Ga2NpF6 (P-3m1, #164) was studied in r²SCAN+rVV10, where its average atomic basin volume of gallium from Bader analysis equals 24.8 Å³, its average atomic basin volume of neptunium from Bader analysis equals 17.2 Å³ and its average atomic basin volume of fluorine from Bader analysis equals 17.2 Å³.
Na2CaZrSe4 (P2/m) was studied in r²SCAN+rVV10, where its average atomic basin volume of sodium from Bader analysis equals 9.5 Å³, its average atomic basin volume of calcium from Bader analysis equals 13.2 Å³, its average atomic basin volume of zirconium from Bader analysis equals 13.8 Å³ and its average atomic basin volume of selenium from Bader analysis equals 36.9 Å³.
Within r²SCAN, Ba2MgIn3Ge4 (P-4m2, #115) is found to have an average atomic basin volume of barium from Bader analysis of 28.6 Å³, an average atomic basin volume of magnesium from Bader analysis of 8.8 Å³, an average atomic basin volume of indium from Bader analysis of 25.0 Å³ and an average atomic basin volume of germanium from Bader analysis of 31.2 Å³.
Dy2SnS5 (Pbam, #55) was studied in r²SCAN, where its average atomic basin volume of dysprosium from Bader analysis equals 15.4 Å³, its average atomic basin volume of tin from Bader analysis equals 14.5 Å³ and its average atomic basin volume of sulfur from Bader analysis equals 24.2 Å³.
Within r²SCAN, Mg16PdAl12 (R3m, #160) is found to have an average atomic basin volume of magnesium from Bader analysis of 8.0 Å³, an average atomic basin volume of palladium from Bader analysis of 29.6 Å³ and an average atomic basin volume of aluminum from Bader analysis of 33.6 Å³.
Ag4SbSe5 (I4/m, #87) was studied in r²SCAN, where its average atomic basin volume of silver from Bader analysis equals 18.6 Å³, its average atomic basin volume of antimony from Bader analysis equals 19.8 Å³ and its average atomic basin volume of selenium from Bader analysis equals 24.7 Å³.
RbCaZnCl5 (C2/c) was studied in r²SCAN+rVV10, where its average atomic basin volume of rubidium from Bader analysis equals 28.6 Å³, its average atomic basin volume of calcium from Bader analysis equals 13.1 Å³, its average atomic basin volume of zinc from Bader analysis equals 12.6 Å³ and its average atomic basin volume of chlorine from Bader analysis equals 35.1 Å³.
Tm2ReC2 (Pnma) was studied in r²SCAN, where its average atomic basin volume of thulium from Bader analysis equals 14.5 Å³, its average atomic basin volume of rhenium from Bader analysis equals 21.9 Å³ and its average atomic basin volume of carbon from Bader analysis equals 13.9 Å³.